Calculated properties

When the elementary step HN(CH₃)₂* → N(CH₃)₂* + H* at the Al/Ir-terminated (110) surface of IrAl is calculated with harmonic transition-state theory on RPBE//rev-vdW-DF2, the log10(k_1/s⁻¹), forward step, T = 200 °C is 4.3, the log10(k_1/s⁻¹), forward step, T = 300 °C is 5.8, the log10(k_1/s⁻¹), forward step, T = 400 °C is 6.8, the log10 of the site-normalized backward rate constant in s⁻¹ at unit coverages, 300 °C is 7.7 and the log10 of the reaction probability per incident gas molecule at 300 °C is -7.8. When Sb at the Be position in wurtzite beryllium monoxide (P6₃mc) (direction-averaged, q = +1, n_def = 1e20 cm⁻³, carrier-phonon scattering not included) is calculated with r2SCAN + T-matrix and Boltzmann transport (remark: this method missed its lab check on dopants that give free carriers; the defect's scattering is probably a little low), the lattice thermal conductivity at room temperature with defect scattering from force-constant changes only is 114 W m-1 K-1. We ran optB88-vdW//r2SCAN+rVV10 on RuO4 adsorbed on a full inhibitor layer of (dimethylamino)trimethylsilane (bound by SiMe3(NMe2) + H* → SiC3H9* + C2H7N; 0.7 per nm²) on methylated amorphous SiO₂ with 2.8 Si-CH₃/nm² and 1.4 OH/nm² (model of SiOCH) (A = 1.45 nm² per cell) (remark: not checked against measurements; one patch of a glass that a learned potential made; the slab may have a lower form) and found that its adsorption energy for molecular (undissociated) adsorption, negative if favorable is -0.70 eV. When crystalline InP (F-43m) containing 6.25 Cd_In impurities per hundred In sites (1.2×10²¹ cm⁻³) (regular array of uncharged dopant atoms, r2SCAN+rVV10-optimized cell of the undoped host, spin-orbit effects omitted) is calculated with LAK on r2SCAN geometries (remark: not checked against measurements), the free-hole count per dopant is 1. We ran transition-state theory on r2SCAN+rVV10 on the reaction C2H5O* + H2 → EtOH + H* at a full inhibitor layer of ethanol (bound by EtOH → C2H5O* + ½ H2; 6.7 per nm²) on clean W(110) (1.48 nm² supercell, gas pressure 10 Pa) (remark: this method missed its lab check on layers' densities and losses; a barrierless path may exist; the loss may only thin the layer; the saddle may be that of another motion) and found that its base-10 logarithm of the per-site net rate in s⁻¹ at 150 °C, assuming no competing reactions is -7.4, its base-10 logarithm of the per-site net rate in s⁻¹ at 250 °C, assuming no competing reactions is -3.5, its base-10 logarithm of the per-site net rate in s⁻¹ at 350 °C, assuming no competing reactions is -0.9 and its base-10 logarithm of the per-site net rate in s⁻¹ at 450 °C, assuming no competing reactions is 0.2. We ran DD-r2SCAN on the Pt interstitial in beta-trisilicon tetranitride (lowest-energy structure taken separately for each charge) (remark: not checked against measurements) and found that its relaxation volume of the defect with charge -2, electron chemical potential at the VBM is 4.4 Å³, its trace of the relaxation volume tensor for q = -2, E_F at the CBM is -0.1 Å³, its dΔE_f/dε for (001) in-plane biaxial strain (positive in tension), q = -2, ε_F = 0 at the VBM is -38 meV/% and its strain coefficient of the formation energy for uniaxial stress along [100], tension positive, charge state q = -2, E_F = VBM is -11 meV/%. We ran RPBE-D3//r2SCAN+rVV10 on ethanethiol on the bare Cu₂O(111) surface (molecularly adsorbed at 0.81 per nm²) (remark: not checked against measurements; distant slab atoms move, so it may depend on the cell's size; the surface is metastable, as it has a lower form) and found that its adsorbate binding energy E_b (more negative = stronger binding) is -1.65 eV. We ran ωB97M-V/C-PCM//B3LYP-D4 with no outer waters on the aqueous equilibrium [TaO(OH)4(H2O)]⁻ + C2H2O4 ⇌ [Ta(C2O4)(OH)4]⁻ + 2 H2O (ligand, in any protonation state: oxalate) (remark: not checked against measurements, and ωB97M-V/SMD's mean absolute error on binding constants is 8.1 log units) and found that its logarithm of the equilibrium constant (log_10 K) at 25 °C is 20.0. We ran r2SCAN-D4//ωB97X-D3(BJ) on the reaction NHCl(g) + e⁻ → NCl⁺(g) + H(g) + 2e⁻ (remark: not checked against measurements) and found that its thermodynamic threshold (T = 0 K) is 14.21 eV. We ran ωB97M-V//ωB97X-D3(BJ) on the gas-phase dissociation 1,3-C4F6⁺ → CF2CFCCF2⁺ + F (parent molecule: hexafluoro-1,3-butadiene) (remark: not checked against measurements) and found that its dissociation energy at 0 K is 3.97 eV. We ran PBEsol ΔSCF on HSE06 geometries on an O atom (bonded to 1 C at 1.47 Å and 1 Si at 1.64 Å with an angle of 115°; bonded to the added C; 0.8 Å into the amorphous SiO2 from the interface at the Si face (0001) of 4H-SiC) at interstitial C (charge 0; 1.0 Å into the amorphous SiO2 from the interface at the Si face (0001) of 4H-SiC) in a stack of SiO2 on the polar faces of 4H-SiC (remark: atoms' shifts narrowly missed their lab check; one small model of the interface; a bond of the stack has broken) and found that its O 1s core-electron binding energy shift (ΔCEBE), zeroed at the interior average of the amorphous SiO₂ film without the defect is -0.87 eV, its initial-state term of the O 1s XPS chemical shift, measured from the mean peak position within the amorphous SiO₂ layer of the model without the defect is 0.19 eV and its O 1s CLS, screening part (ref. mean line inside defect-free a-SiO₂) is -1.06 eV. We ran HSE06 on r2SCAN geometries on an In atom (with a share of the trapped electrons; neighbours O at 2.07, 2.15, 2.41 and 2.58 Å; nearest metal Ga at 2.64 Å; 1.35 Å from the defect) at an O vacancy (charge 0; the missing O was bonded to 3 In and 1 Ga; nearest metals In at 1.3 Å, Ga at 2.0 Å, In at 2.4 Å, In at 2.5 Å and Zn at 3.1 Å) in amorphous In-Ga-Zn oxide (In:Ga:Zn = 1:2:1) (remark: such values missed their lab check, which had only other elements; a learned potential made the glass) and found that its indium-115 quadrupolar coupling C_Q is -379 MHz and its η (EFG) is 0.76.